[HSE06] ferroelectric orthorhombic HfO2, hydrogen–tantalum defect pair (H(i)–Ta(Hf)), charge -3, spin 1/2, about C1 symmetry, nucleus: O with 3 Hf at 2.03 to 2.13 Å, 3.26 Å from the atom with the most spin (remark: the electron may be partly the host's own): isotropic part of the ¹⁷O hyperfine tensor = -10.4 MHz, ¹⁷O anisotropic hfi parameter (A∥ − a)/2 = -2.05 MHz, ¹⁷O quadrupolar coupling constant C_Q = 1.99 MHz, asymmetry of the EFG tensor = 0.51, N↑ − N↓ in the atom's Voronoi cell = 0.021 electrons, atomic s spin population ρ_s (PAW sphere) = 0.001 electrons
[r2SCAN on HSE06 geometries] θ-Al2O3 [C2/m, no. 12], vacancy–gallium defect pair (VAl–GaAl), charge -2, spin 1/2, on the Al site with 4 O at a mean 1.77 Å and the Al site with 4 O at a mean 1.77 Å, about C1 symmetry, nucleus: O with 4 Al at 1.80 to 2.07 Å, 2.62 Å from the atom with the most spin (remark: in a test radical the isotropic part was over 25% off the all-electron value): isotropic part of the ¹⁷O hyperfine tensor = -8.10 MHz, ¹⁷O anisotropic hfi parameter (A∥ − a)/2 = -6.72 MHz
[PBEsol on HSE06 geometries] m-ZrO2, niobium–germanium defect pair (NbZr–GeZr), charge 0, spin 1/2, about C1 symmetry, nucleus: O with 3 Zr at 2.09 to 2.17 Å, 2.54 Å from the atom with the most spin (remark: this charge is never the stable one): isotropic part of the ¹⁷O hyperfine tensor = -30.2 MHz, ¹⁷O anisotropic hfi parameter (A∥ − a)/2 = -5.22 MHz, ¹⁷O quadrupolar coupling constant C_Q = -1.35 MHz, N↑ − N↓ in the atom's Voronoi cell = 0.046 electrons
[HSE06] ordered Hf0.5Zr0.5O2 [Pc, no. 7], platinum on the hafnium site (PtHf), polar orthorhombic phase, Hf and Zr in alternate (001) planes, charge -1, spin 1/2, about C1 symmetry, nucleus: O with 1 Pt at 2.07 Å, 1 Hf at 2.17 Å and 2 Zr at 2.18 to 2.27 Å, 2.07 Å from the atom with the most spin: isotropic part of the ¹⁷O hyperfine tensor = -11.6 MHz, ¹⁷O anisotropic hfi parameter (A∥ − a)/2 = -3.13 MHz, ¹⁷O quadrupolar coupling constant C_Q = -4.08 MHz, asymmetry of the EFG tensor = 0.19, N↑ − N↓ in the atom's Voronoi cell = 0.013 electrons, atomic s spin population ρ_s (PAW sphere) = 0.001 electrons